Relaxed structures from a DFT study of an ordered monolayer of the thiol C6H6S (R-SH → RS* + ½ H2, R = phenyl) on bare Al(111)

They can include metastable forms, forms that only their symmetry keeps from distorting, and reference structures, such as a clean host or a free molecule. Many lattices were held, and may come from another functional. Learned potentials proposed many of the starting structures, and made any amorphous part.

A slab (24 Al, 12 C, 10 H and 2 S atoms), relaxed in rev-vdW-DF2 with the first 12 atoms held:
48
Lattice="-1.4101 7.3272 0 -5.6405 0 0 0 0 30" pbc="T T F"
Al -5.641 1.628 1
Al -2.82 1.628 1
Al -4.23 4.071 1
Al -1.41 4.071 1
Al -5.641 6.513 1
Al -2.82 6.513 1
Al -4.23 0.814 3.303
Al -1.41 0.814 3.303
Al -5.641 3.257 3.303
Al -2.82 3.257 3.303
Al -4.23 5.699 3.303
Al -1.41 5.699 3.303
Al -4.234 2.402 5.569
Al -5.671 4.903 5.619
Al -2.806 4.897 5.614
Al -0.007 0.011 5.664
Al -1.381 2.449 5.713
Al -4.238 7.282 5.73
Al -4.253 4.041 7.789
Al -2.926 1.632 7.941
Al -1.428 4.133 8.071
Al -5.68 1.64 8.249
Al -5.713 6.544 8.232
Al -2.83 6.535 8.204
S -1.266 2.765 10.117
S -4.188 5.907 10.114
H -0.566 0.085 11.337
H -4.275 2.435 11.459
C -6.259 3.286 11.697
C -4.003 6.739 11.689
C -1.38 0 12.063
C -4.98 2.923 12.141
H -2.5 4.216 12.207
H -5.979 6.154 12.326
C -1.516 3.914 12.572
C -5.046 6.635 12.616
C -1.217 0.466 13.368
C -4.633 3.144 13.476
H -0.278 0.937 13.651
H -3.65 2.828 13.828
C -1.159 4.125 13.904
C -4.868 7.093 13.921
C -2.246 0.341 14.303
C -5.541 3.729 14.363
H -1.871 4.613 14.577
H -5.681 6.98 14.644
H -2.099 0.701 15.325
H -5.262 3.884 15.408

A slab (24 Al, 12 C, 10 H and 2 S atoms), relaxed in rev-vdW-DF2 with the first 12 atoms held:
48
Lattice="-8.4608 0 0 0 -4.8848 0 0 0 30" pbc="T T F"
Al -5.641 -3.257 1
Al -2.82 -3.257 1
Al 0 -3.257 1
Al -7.051 -0.814 1
Al -4.23 -0.814 1
Al -1.41 -0.814 1
Al -7.051 -4.071 3.303
Al -4.23 -4.071 3.303
Al -1.41 -4.071 3.303
Al -5.641 -1.628 3.303
Al -2.82 -1.628 3.303
Al 0 -1.628 3.303
Al -4.235 -2.404 5.613
Al -1.408 -2.427 5.616
Al -5.647 -0.005 5.637
Al -2.859 -4.877 5.681
Al -8.451 -4.85 5.726
Al -7.082 -2.427 5.681
Al -5.606 -3.193 7.916
Al -2.805 -3.228 7.918
Al -1.42 -0.817 7.994
Al -7.061 -0.801 8.082
Al -0.031 -3.202 8.2
Al -4.259 -0.796 8.272
S -7.388 -4.07 10.122
S -3.21 -0.202 10.292
H -5.04 -2.486 10.892
H -0.974 -2.194 11.131
C -8.234 -3.917 11.695
C -4.8 -1.945 11.812
C -3.962 -0.823 11.781
C -0.663 -2.864 11.94
H -7.152 -0.706 12.534
C -7.846 -4.772 12.734
H -3.007 -4.165 12.948
H -5.967 -3.262 13.049
C -5.318 -2.387 13.03
C -3.656 -0.154 12.976
C -1.126 -2.65 13.239
H -1.809 -1.821 13.431
C -8.317 -4.549 14.028
C -5.011 -1.725 14.222
C -4.178 -0.604 14.189
C -0.716 -3.479 14.287
H -8 -0.332 14.833
H -3.932 -0.065 15.108
H -5.424 -2.085 15.168
H -1.079 -3.294 15.301

A slab (24 Al, 12 C, 10 H and 2 S atoms), relaxed in rev-vdW-DF2 with the first 12 atoms held:
48
Lattice="-1.4101 7.3272 0 -5.6405 0 0 0 0 30" pbc="T T F"
Al -5.641 1.628 1
Al -2.82 1.628 1
Al -4.23 4.071 1
Al -1.41 4.071 1
Al -5.641 6.513 1
Al -2.82 6.513 1
Al -4.23 0.814 3.303
Al -1.41 0.814 3.303
Al -5.641 3.257 3.303
Al -2.82 3.257 3.303
Al -4.23 5.699 3.303
Al -1.41 5.699 3.303
Al -5.616 0.011 5.622
Al -1.396 2.427 5.573
Al -5.597 4.889 5.63
Al -2.814 4.912 5.632
Al -4.252 2.442 5.68
Al -4.203 7.289 5.699
Al -1.393 4.066 7.849
Al -2.721 1.608 7.888
Al -4.21 3.961 8.116
Al -5.62 6.487 8.138
Al -5.637 1.586 8.228
Al -2.734 6.499 8.201
S -4.166 6.056 10.087
S -4.561 2.432 10.219
H -1.664 3.643 10.46
H -0.703 0.372 11.428
C -1.156 3.657 11.431
C -5.506 3.131 11.567
C -4.118 6.913 11.662
C -1.554 0.238 12.102
H -6.102 6.234 12.162
H -2.807 4.623 12.414
C -1.813 4.191 12.54
C -5.214 6.756 12.517
C -4.893 3.128 12.831
H -3.904 2.682 12.946
C -1.495 0.698 13.418
H -0.596 1.206 13.762
C -1.204 4.189 13.797
C -5.142 7.219 13.829
C -5.558 3.661 13.936
C -2.573 0.521 14.287
H -5.993 7.068 14.497
H -1.728 4.613 14.658
H -5.065 3.654 14.912
H -2.509 0.881 15.317

A slab (28 Al, 12 C, 10 H and 2 S atoms), relaxed in rev-vdW-DF2 with the first 14 atoms held:
52
Lattice="-9.8709 -2.4424 0 0 -4.8848 0 0 0 30" pbc="T T F"
Al -7.051 -5.699 1
Al -4.23 -5.699 1
Al -8.461 -3.257 1
Al -5.641 -3.257 1
Al -2.82 -3.257 1
Al 0 -3.257 1
Al -1.41 -0.814 1
Al -8.461 -6.513 3.303
Al -7.051 -4.071 3.303
Al -4.23 -4.071 3.303
Al -1.41 -4.071 3.303
Al -5.641 -1.628 3.303
Al -2.82 -1.628 3.303
Al 0 -1.628 3.303
Al -8.44 -4.935 5.606
Al -2.798 -4.918 5.604
Al -7.029 -2.462 5.616
Al -4.239 -2.468 5.608
Al -1.367 -2.459 5.603
Al -5.656 -4.888 5.736
Al -0.027 -4.889 5.71
Al -4.194 -5.779 7.947
Al -8.453 -3.313 7.877
Al -2.839 -3.289 7.87
Al -1.397 -0.926 8.112
Al -7.008 -5.788 8.155
Al -9.814 -5.747 8.177
Al -5.605 -3.291 8.178
S -1.079 -4.431 10.078
S -6.563 -4.328 10.149
H -4.009 -3.156 10.988
C -5.351 -4.811 11.372
C -0.247 -0.311 11.465
H -8.555 -6.153 11.581
C -4.228 -4.016 11.628
H -1.722 -1.885 11.606
H -6.45 -1.695 11.934
C -8.994 -7.04 12.046
C -0.838 -1.432 12.065
C -5.618 -5.922 12.182
C -3.416 -4.304 12.724
H -2.544 -3.679 12.921
C -8.479 -2.669 13.238
C -0.311 -1.939 13.252
C -4.813 -1.303 13.29
C -3.716 -5.371 13.573
H -0.766 -2.813 13.723
H -7.62 -2.186 13.709
C -9.069 -3.779 13.845
H -5.032 -2.169 13.919
H -3.077 -5.582 14.433
H -8.663 -4.176 14.777

A slab (28 Al, 12 C, 10 H and 2 S atoms), relaxed in rev-vdW-DF2 with the first 14 atoms held:
52
Lattice="-5.6405 -4.8848 0 1.4101 -7.3272 0 0 0 30" pbc="T T F"
Al -4.23 -10.584 1
Al -2.82 -8.141 1
Al 0 -8.141 1
Al -4.23 -5.699 1
Al -1.41 -5.699 1
Al -2.82 -3.257 1
Al 0 -3.257 1
Al -4.23 -8.956 3.303
Al -1.41 -8.956 3.303
Al -2.82 -6.513 3.303
Al 0 -6.513 3.303
Al -4.23 -4.071 3.303
Al -1.41 -4.071 3.303
Al 0 -1.628 3.303
Al -4.22 -12.184 5.578
Al -4.239 -7.358 5.607
Al -1.418 -7.312 5.626
Al -2.797 -4.878 5.62
Al -1.442 -2.45 5.597
Al 0.005 -4.933 5.745
Al -2.832 -9.821 5.777
Al 0.011 -8.016 7.925
Al -4.264 -5.659 7.856
Al -0.037 -3.174 7.911
Al -2.857 -8.074 7.986
Al -1.484 -5.604 8.169
Al -2.788 -3.1 8.177
Al -4.292 -10.466 8.666
S -3.903 -3.748 10.239
H -4.55 -7.968 10.448
S -0.391 -5.654 10.393
H -1.105 -8.531 10.833
C 0.427 -3.136 11.318
C -0.42 -4.237 11.494
C -2.499 -9.976 11.65
C -1.728 -8.812 11.687
H -4.477 -6.17 12.124
C -5.153 -7.015 12.283
C -1.225 -4.308 12.643
H -3.89 -11.251 12.712
C -3.276 -10.346 12.759
C -1.725 -8.028 12.841
H -1.916 -5.145 12.771
H -1.093 -7.138 12.871
C -0.284 -2.223 13.442
C -1.141 -3.313 13.616
C -3.276 -9.547 13.901
C -2.498 -8.387 13.946
H -0.226 -1.444 14.206
H -1.775 -3.376 14.504
H -3.898 -9.826 14.756
H -2.497 -7.762 14.843

A slab (28 Al, 12 C, 10 H and 2 S atoms), relaxed in rev-vdW-DF2 with the first 14 atoms held:
52
Lattice="-9.8709 -2.4424 0 0 -4.8848 0 0 0 30" pbc="T T F"
Al -7.051 -5.699 1
Al -4.23 -5.699 1
Al -8.461 -3.257 1
Al -5.641 -3.257 1
Al -2.82 -3.257 1
Al 0 -3.257 1
Al -1.41 -0.814 1
Al -8.461 -6.513 3.303
Al -7.051 -4.071 3.303
Al -4.23 -4.071 3.303
Al -1.41 -4.071 3.303
Al -5.641 -1.628 3.303
Al -2.82 -1.628 3.303
Al 0 -1.628 3.303
Al -8.441 -4.869 5.601
Al -5.622 -4.878 5.614
Al -9.862 -2.458 5.604
Al -1.426 -2.461 5.617
Al -4.223 -2.441 5.628
Al -2.847 -4.869 5.735
Al -7.04 -2.465 5.66
Al -9.855 -5.722 7.941
Al -7.041 -5.7 7.87
Al -1.37 -0.879 7.944
Al -4.196 -5.724 8.137
Al -8.507 -3.219 8.108
Al -5.671 -3.212 8.087
Al -2.786 -3.251 8.157
S -7.083 -3.816 10.043
S -3.563 -4.342 10.166
H -0.887 -3.31 10.849
H -5.592 -1.428 10.977
C -2.28 -4.921 11.266
C -1.1 -4.189 11.464
C -6.776 -3.107 11.662
C -5.977 -1.974 11.844
H -3.429 -1.77 11.859
C -2.545 -1.163 12.056
C -0.233 -4.551 12.495
H -7.905 -4.674 12.619
H -9.187 -6.422 12.655
C -7.284 -3.791 12.773
C -5.677 -1.542 13.138
C -1.692 -1.493 13.107
H -5.052 -5.541 13.275
C -0.544 -0.735 13.339
H -1.924 -2.356 13.736
C -6.979 -3.353 14.062
H -9.75 -3.43 14.167
C -6.17 -2.23 14.249
H -7.363 -3.905 14.924
H -5.924 -1.89 15.258

A slab (16 Al, 6 C, 5 H and 1 S atoms), relaxed in rev-vdW-DF2 with the first 8 atoms held:
28
Lattice="-5.6405 0 0 0 -4.8848 0 0 0 30" pbc="T T F"
Al -2.82 -3.257 1
Al 0 -3.257 1
Al -4.23 -0.814 1
Al -1.41 -0.814 1
Al -4.23 -4.071 3.303
Al -1.41 -4.071 3.303
Al -2.82 -1.628 3.303
Al 0 -1.628 3.303
Al -1.406 -2.452 5.643
Al -4.275 -2.442 5.646
Al -2.844 -0.021 5.635
Al -5.62 -4.867 5.794
Al -2.816 -3.273 7.891
Al -1.469 -0.868 7.976
Al -0.041 -3.281 8.21
Al -4.274 -0.875 8.158
S -4.686 -4.386 10.16
H -1.735 -3.637 11.04
C -0.168 -0.213 11.355
C -1.405 -4.501 11.624
H -4.421 -1.79 11.882
C -5.382 -1.32 12.107
C -2.199 -0.109 12.661
H -3.16 -4.517 12.871
C -0.542 -1.803 13.142
C -1.771 -1.197 13.424
H -0.21 -2.666 13.723
H -2.398 -1.579 14.234

A slab (16 Al, 6 C, 5 H and 1 S atoms), relaxed in rev-vdW-DF2 with the first 8 atoms held:
28
Lattice="2.8203 4.8848 0 -2.8203 4.8848 0 0 0 30" pbc="T T F"
Al 0 1.628 1
Al -1.41 4.071 1
Al 1.41 4.071 1
Al 0 6.513 1
Al 0 3.257 3.303
Al -1.41 5.699 3.303
Al 1.41 5.699 3.303
Al 0 8.141 3.303
Al -0.001 4.899 5.644
Al -1.398 2.481 5.653
Al 1.398 2.48 5.658
Al 0 9.758 5.764
Al 0.002 6.476 7.928
Al -0.009 1.704 7.994
Al -1.398 4.115 8.263
Al 1.384 4.097 8.25
S -0.01 8.651 10.219
H -0.958 5.873 11.021
C -0.128 0.223 11.394
C -1.86 5.952 11.633
H 0.67 4.587 11.962
C 1.523 5.24 12.158
C 0.892 2.008 12.661
H -1.071 7.543 12.842
C 1.468 6.18 13.187
C -0.256 2.122 13.447
H 0.565 6.257 13.795
H -0.298 2.856 14.255

A slab (16 Al, 6 C, 5 H and 1 S atoms), relaxed in rev-vdW-DF2 with the first 8 atoms held:
28
Lattice="-5.6405 0 0 0 -4.8848 0 0 0 30" pbc="T T F"
Al -2.82 -3.257 1
Al 0 -3.257 1
Al -4.23 -0.814 1
Al -1.41 -0.814 1
Al -4.23 -4.071 3.303
Al -1.41 -4.071 3.303
Al -2.82 -1.628 3.303
Al 0 -1.628 3.303
Al -1.41 -2.454 5.65
Al -5.621 -0.009 5.621
Al -4.185 -2.43 5.657
Al -2.845 -4.862 5.804
Al -5.597 -3.276 7.914
Al -1.3 -0.872 7.94
Al -2.766 -3.269 8.193
Al -4.168 -0.856 8.204
S -3.204 -4.652 10.196
H -0.272 -0.492 11.035
C -4.35 -3.91 11.345
C -5.588 -4.508 11.613
H -2.969 -2.326 11.869
C -3.929 -2.798 12.093
C -0.743 -4.014 12.649
H -1.702 -4.494 12.86
C -4.731 -2.315 13.126
C -0.316 -2.926 13.413
H -4.401 -1.45 13.706
H -0.942 -2.546 14.224
